Calculated properties

compound, space group, system, method, remark, result
tetragonal LiZn2ScSe4, I-42m, -, PBEsol0, -, theoretical E_g 3.85 eV
rhombohedral IrPt, R-3m, -, TM, -, atomic volume 14.5 A^3/atom
rhombohedral Ga7N2P2As3, R3m, +1.5% biaxial strain in the (0001) plane, PBEsol, without LO-TO splitting, maximum zone-center phonon frequency (no LO-TO splitting) 574 cm^-1
1T-hafnium diselenide, P-3m1, -1% uniaxial strain along [0001], r2SCAN+D3(BJ), -, average transverse strain 0.058 %
monoclinic SrZrGe2O7, C2, -, PBEsol, -, lowest Γ-point phonon frequency excluding acoustic modes (imaginary reported as negative) 54.90 cm^-1; average high-frequency dielectric constant 3.723; long-wavelength index of refraction (isotropic average) 1.929
AlBNP, P3m1, "+1.5% biaxial strain in the (0001) plane, other dimensions held", HSE06, -, theoretical lowest direct bandgap 2.184 eV
trigonal LaYCu2Si2, P-3m1, -, PBEsol, -, enthalpy of formation -0.68 eV/atom
luzonite-type InGa3N4, -, +2% uniaxial strain along [110], SevenNet-0 (machine-learned potential), -, E(ε) − E(0) 3.041 meV/atom; uniaxial stress σ (positive in tension) 3.800 GPa
monoclinic CdN6, C2, -2.4% uniaxial strain along [100], PBEsol, -, E(ε) − E(0) 0.762 meV/atom; uniaxial stress σ (positive in tension) -0.685 GPa
La3SnO, Pm-3m, -, HSE06, -, atomic volume 25.7 A^3/atom
tetragonal Ag3NiAl4, P4/mmm, -, TM, -, average DOS within approximately ±0.2 eV of the Fermi level 0.306 states/eV per atom
tetragonal HfPtNiSi2, I-4m2, -, HSE06, without LO-TO splitting, maximum zone-center phonon frequency (no LO-TO splitting) 538 cm^-1